DFT results

## α-quartz SiO2 (P3221), As on Si's site next to As on Si's site, charge +1, spin 1/2, about C1 symmetry, nucleus: O with 2 As at 1.68 to 2.00 Å, 2.0 Å from the atom with the most spin
HSE06 results
remark: this charge is never the stable one
isotropic ¹⁷O hyperfine coupling a: -147 MHz
axial ¹⁷O hyperfine coupling b (A∥ = a + 2b): -42.6 MHz
quadrupole coupling eQVzz/h of ¹⁷O: -8.39 MHz
field-gradient asymmetry η: 0.81
net spin on the atom (in its Voronoi cell): 0.256 electrons
net s spin on the atom (in its PAW sphere): 0.018 electrons

## monoclinic HfO2 (P2_1/c), interstitial Mo (Mo_i), charge +2, spin 1, about Ci symmetry, nucleus: O with 1 Mo at 2.05 Å and 3 Hf at 2.16 to 2.20 Å, 2.05 Å from the atom with the most spin, mean of 2 alike
DD-PBE0 on HSE06 geometries results
remark: the ground state is unsure
isotropic ¹⁷O hyperfine coupling a: -1.65 MHz
axial ¹⁷O hyperfine coupling b (A∥ = a + 2b): 3.49 MHz
quadrupole coupling eQVzz/h of ¹⁷O: 2.19 MHz
net spin on the atom (in its Voronoi cell): 0.098 electrons